First-principles data

| Compound | Space group | Method | Unit cell dimension a [Å] | Unit-cell edge length c [Å] | ρ [g/cm3] | Mean nearest-neighbour (NN) spacing [Å] | Average bond length from Rh to its 12 closest atoms [Å] |
|---|---|---|---|---|---|---|---|
| tetragonal ordered W0.5Mo0.5Rh | #123 | r²SCAN | 2.738 | 7.810 | 13.78 | 2.738 | 2.745 |